First-principles data

At the r²SCAN+rVV10 level, pyridine adsorbed on bare bixbyite Y2O3(111) (adsorbed without dissociation, 0.52/nm²) shows a net QTAIM charge of the adsorbate of -0.02 e and an adsorption-induced vacuum level shift of -0.40 eV.
According to rev-vdW-DF2, cyclo[C(CHC)CCHCHCH] adsorbate on the Al-terminated (100) surface of RuAl has a net atoms-in-molecules (AIM) charge of the adsorbate of -2.82 e, a Δφ on adsorption at 1.07 nm² per adsorbate of 0.50 eV and an ω_max of the adsorbate (harmonic) of 3108 1/cm.
According to rev-vdW-DF2, CH2CC adsorbed on Si-terminated NiSi2(111) has a net atoms-in-molecules (AIM) charge of the adsorbate of -1.32 e, a Δφ on adsorption at 1.15 nm² per adsorbate of -0.01 eV and an ω_max of the adsorbate (harmonic) of 2994 1/cm.
At the r²SCAN+rVV10 level, AlEt3 adsorbed on hydroxylated α-Al2O3(0001), with 15.3 bridging OH per nm² (adsorbed without dissociation, 0.73/nm²) shows a net QTAIM charge of the adsorbate of 0.04 e and an adsorption-induced vacuum level shift of 0.76 eV.
At the rev-vdW-DF2 level, atomic Cl adsorbed on Si-terminated C54-TiSi2(111) precovered with 3.7 N(CH3)2 per nm² (surface cell area 1.36 nm²) shows a net atoms-in-molecules (AIM) charge of the adsorbate of -0.74 e, a work function shift upon adsorption of 0.31 eV and an ω_max of the adsorbate (harmonic) of 231 1/cm.
According to rev-vdW-DF2, adsorbed Al(CH3)Br on W(110) (remark: a bond is so stretched that an adsorbate may be little more than its pieces; some starts fell apart, so it may be short-lived) has a net atoms-in-molecules (AIM) charge of the adsorbate of 0.14 e, a Δφ on adsorption at 1.14 nm² per adsorbate of -0.38 eV and an ω_max of the adsorbate (harmonic) of 3021 1/cm.
According to rev-vdW-DF2, adsorbed NiHCl on Ni(111) has a net atoms-in-molecules (AIM) charge of the adsorbate of -0.37 e, a Δφ on adsorption at 0.85 nm² per adsorbate of -0.03 eV and an ω_max of the adsorbate (harmonic) of 1369 1/cm.
At the rev-vdW-DF2 level, CH3CH2CH2CH adsorbed on Co(0001) shows a net atoms-in-molecules (AIM) charge of the adsorbate of -0.41 e, a Δφ on adsorption at 0.85 nm² per adsorbate of -0.65 eV and an ω_max of the adsorbate (harmonic) of 3006 1/cm.